Calculated properties

Task: estimate the LAK on r2SCAN geometries result for an O atom (bonded to 2 In and 2 Zn; 3.99 Å from the defect) at interstitial H (charge -1; as a hydroxyl; nearest metals Ga at 2.4 Å, In at 2.6 Å, In at 2.7 Å, Ga at 2.7 Å and Ga at 2.9 Å) in InGaZnO4 in a low-density amorphous state at 5.53 g/cm³ (remark: such values missed their lab check; a learned potential made the glass; metals trap two of the electrons, and in HSE06 such forms are almost never as stable as charge +1; the sign means little, as η is near 1).
Answer: C_Q(¹⁷O) 0.97 MHz